Task: estimate the ωB97M-V//ωB97X-D3(BJ) result for gaseous Ta(O)Me (name: methyloxotantalum) (remark: not checked against measurements; spin-contaminated).
Answer: vertical IE 7.47 eV, adiabatic ionisation energy 7.37 eV, vertical EA 1.14 eV and adiabatic EA 1.25 eV

Task: estimate the ωB97M-V//ωB97X-D3(BJ) result for gaseous HfCl3(OtBu) (name: (tert-butoxo)trichlorohafnium) (remark: not checked against measurements).
Answer: vertical IE 10.83 eV, adiabatic ionisation energy 9.94 eV, adiabatic EA 0.61 eV and E(neutral) − E(anion) at the anion's equilibrium geometry 2.01 eV

Task: estimate the CCSD(T)//ωB97X-D3(BJ) result for gaseous SiI(NMe2) (name: (dimethylamido)iodosilicon) (remark: not checked against measurements).
Answer: vertical IE 8.55 eV, adiabatic ionisation energy 8.23 eV, vertical EA 0.12 eV, adiabatic EA 0.68 eV and E(neutral) − E(anion) at the anion's equilibrium geometry 1.46 eV

Task: estimate the r²SCAN-D4//ωB97X-D3(BJ) result for gaseous Cu(allyl) (name: (allyl)copper) (remark: not checked against measurements).
Answer: vertical IE 7.71 eV, adiabatic ionisation energy 7.30 eV, vertical EA 0.73 eV, electron affinity (adiabatic, anion rearranged) 0.79 eV and VDE (rearranged anion) 0.84 eV

Task: estimate the B2GP-PLYP-D3(BJ)//ωB97X-D3(BJ) result for gaseous Y(vinyl)Cl2 (name: dichloro(vinyl)yttrium) (remark: not checked against measurements).
Answer: vertical IE 9.91 eV, adiabatic IE with rearrangement upon ionization 8.69 eV, vertical EA 0.81 eV, adiabatic EA 1.08 eV and E(neutral) − E(anion) at the anion's equilibrium geometry 1.29 eV

Task: estimate the PBE0-D3(BJ)//ωB97X-D3(BJ) result for gaseous BH2(NH2) (name: aminoborane).
Answer: vertical IE 11.28 eV

Task: estimate the ωB97M-V//ωB97X-D3(BJ) result for gaseous Cr(acac)3 (name: tris(acetylacetonato)chromium) (remark: not checked against measurements; spin-contaminated).
Answer: vertical IE 7.92 eV and vertical EA 0.02 eV

Q: What does PBE0-D3(BJ)//ωB97X-D3(BJ) give for gaseous P(NCO)3 (name: tris(isocyanato)phosphine) (remark: not checked against measurements)?
A: The vertical IE is 9.60 eV, the adiabatic ionisation energy is 8.91 eV, the adiabatic EA is 0.89 eV and the E(neutral) − E(anion) at the anion's equilibrium geometry is 3.43 eV.

Q: What does r²SCAN-D4//ωB97X-D3(BJ) give for gaseous InMe(OiPr) (name: isopropoxo(methyl)indium) (remark: not checked against measurements)?
A: The vertical IE is 7.22 eV, the adiabatic ionisation energy is 6.42 eV, the vertical EA is 1.17 eV, the adiabatic EA is 1.66 eV and the E(neutral) − E(anion) at the anion's equilibrium geometry is 1.98 eV.

Q: What does CCSD(T)//ωB97X-D3(BJ) give for gaseous BH(AsH3) (name: (arsine)hydridoboron) (remark: not checked against measurements; a ground state's spin is unsure; a species has a lower, rearranged form; the neutral has a lower form)?
A: The vertical IE is 7.04 eV, the adiabatic IE with rearrangement upon ionization is 6.34 eV and the electron affinity (adiabatic, anion rearranged) is 3.77 eV.

Q: What does B2GP-PLYP-D3(BJ)//ωB97X-D3(BJ) give for gaseous CuCl(SMe2) (name: chloro(dimethyl sulfide)copper) (remark: not checked against measurements; the double hybrid and the other functionals disagree; an electronic state is unsure)?
A: The vertical IE is 9.89 eV.

Q: What does ωB97M-V//ωB97X-D3(BJ) give for gaseous GeF3 (name: trifluorogermyl radical) (remark: not checked against measurements)?
A: The vertical IE is 11.49 eV, the adiabatic ionisation energy is 10.12 eV, the vertical EA is 2.99 eV, the adiabatic EA is 3.81 eV and the E(neutral) − E(anion) at the anion's equilibrium geometry is 4.43 eV.

Task: estimate the r²SCAN-D4//ωB97X-D3(BJ) result for gaseous GaH(NMe2)2 (name: bis(dimethylamido)hydridogallium) (remark: this method's mean absolute error is over its lab check's limit).
Answer: vertical IE 7.14 eV

Q: What does r²SCAN-D4//ωB97X-D3(BJ) give for gaseous SiF(NH2) (name: amidofluorosilicon) (remark: not checked against measurements)?
A: The vertical IE is 9.49 eV and the adiabatic ionisation energy is 9.05 eV.

Task: estimate the PBE0-D3(BJ)//ωB97X-D3(BJ) result for gaseous AsH2Ph (name: phenylarsine) (remark: not checked against measurements).
Answer: vertical IE 9.07 eV and adiabatic ionisation energy 8.30 eV

Task: estimate the B2GP-PLYP-D3(BJ)//ωB97X-D3(BJ) result for gaseous TiCl2Br (name: bromodichlorotitanium).
Answer: vertical IE 8.78 eV

Task: estimate the ωB97M-V//ωB97X-D3(BJ) result for gaseous SeOCl2 (name: dichlorooxoselenium) (remark: not checked against measurements).
Answer: vertical IE 11.01 eV, adiabatic ionisation energy 10.73 eV, vertical EA 0.92 eV and E(neutral) − E(anion) at the anion's equilibrium geometry 4.57 eV

Task: estimate the PBE0-D3(BJ)//ωB97X-D3(BJ) result for gaseous SnMe3(iPr) (name: isopropyltrimethyltin) (remark: not checked against measurements).
Answer: vertical IE 8.57 eV and adiabatic ionisation energy 7.62 eV

Q: What does PBE0-D3(BJ)//ωB97X-D3(BJ) give for gaseous LaCl2(SH) (name: dichloro(sulfanyl)lanthanum) (remark: not checked against measurements)?
A: The vertical IE is 9.71 eV, the adiabatic ionisation energy is 8.81 eV, the vertical EA is 1.31 eV, the adiabatic EA is 1.39 eV and the E(neutral) − E(anion) at the anion's equilibrium geometry is 1.50 eV.

Q: What does ωB97M-V//ωB97X-D3(BJ) give for gaseous W(CO)4(NH3) (name: amminetetracarbonyltungsten) (remark: not checked against measurements)?
A: The vertical IE is 7.29 eV, the vertical EA is 0.91 eV, the adiabatic EA is 1.16 eV and the E(neutral) − E(anion) at the anion's equilibrium geometry is 1.51 eV.

Task: estimate the CCSD(T)//ωB97X-D3(BJ) result for gaseous Co(SiH3) (name: (silyl)cobalt) (remark: not checked against measurements).
Answer: vertical IE 7.81 eV, adiabatic ionisation energy 7.62 eV and vertical EA 0.81 eV

Task: estimate the ωB97M-V//ωB97X-D3(BJ) result for gaseous ReS3 (name: rhenium trisulfide) (remark: not checked against measurements; spin-contaminated).
Answer: vertical IE 9.40 eV

Task: estimate the r²SCAN-D4//ωB97X-D3(BJ) result for gaseous PHCl (name: chlorohydridophosphorus) (remark: not checked against measurements).
Answer: vertical IE 9.36 eV, adiabatic ionisation energy 9.27 eV, vertical EA 1.14 eV, adiabatic EA 1.30 eV and E(neutral) − E(anion) at the anion's equilibrium geometry 1.40 eV

Task: estimate the r²SCAN-D4//ωB97X-D3(BJ) result for gaseous YH (name: yttrium monohydride) (remark: not checked against measurements).
Answer: vertical IE 6.03 eV, adiabatic ionisation energy 6.03 eV, vertical EA 0.68 eV, adiabatic EA 0.80 eV and E(neutral) − E(anion) at the anion's equilibrium geometry 0.84 eV

Task: estimate the B2GP-PLYP-D3(BJ)//ωB97X-D3(BJ) result for gaseous Si(NMe2)2(OMe) (name: bis(dimethylamido)(methoxo)silicon) (remark: not checked against measurements).
Answer: vertical IE 6.67 eV, adiabatic ionisation energy 5.20 eV, vertical EA 0.20 eV, adiabatic EA 0.98 eV and E(neutral) − E(anion) at the anion's equilibrium geometry 1.89 eV

Task: estimate the r²SCAN-D4//ωB97X-D3(BJ) result for gaseous GaH3(OMe2) (name: (dimethyl ether)trihydridogallium) (remark: not checked against measurements).
Answer: vertical IE 9.65 eV and adiabatic ionisation energy 8.72 eV

Task: estimate the PBE0-D3(BJ)//ωB97X-D3(BJ) result for gaseous CHF=CH (name: 2-fluorovinyl radical) (remark: not checked against measurements).
Answer: vertical IE 10.58 eV, adiabatic IE with rearrangement upon ionization 8.68 eV, vertical EA 0.83 eV and E(neutral) − E(anion) at the anion's equilibrium geometry 2.04 eV

Q: What does r²SCAN-D4//ωB97X-D3(BJ) give for gaseous Mo(OH)2 (name: dihydroxomolybdenum) (remark: not checked against measurements)?
A: The vertical IE is 7.99 eV, the adiabatic ionisation energy is 7.02 eV, the vertical EA is 0.43 eV, the adiabatic EA is 0.52 eV and the E(neutral) − E(anion) at the anion's equilibrium geometry is 0.60 eV.

Task: estimate the r²SCAN-D4//ωB97X-D3(BJ) result for gaseous MoI5 (name: molybdenum pentaiodide) (remark: not checked against measurements).
Answer: vertical IE 7.71 eV and adiabatic EA 3.92 eV

Task: estimate the r²SCAN-D4//ωB97X-D3(BJ) result for gaseous AsClBr (name: bromochloroarsenic) (remark: not checked against measurements).
Answer: vertical IE 8.60 eV, adiabatic ionisation energy 8.52 eV and vertical EA 1.46 eV

Task: estimate the ωB97M-V//ωB97X-D3(BJ) result for gaseous SiH2(AsH3) (name: (arsine)dihydridosilicon) (remark: not checked against measurements).
Answer: vertical IE 8.09 eV and adiabatic IE with rearrangement upon ionization 7.10 eV

Q: What does ωB97M-V//ωB97X-D3(BJ) give for gaseous SiMe2(OSiMe3)2 (name: octamethyltrisiloxane)?
A: The vertical IE is 9.82 eV and the adiabatic ionisation energy is 8.93 eV.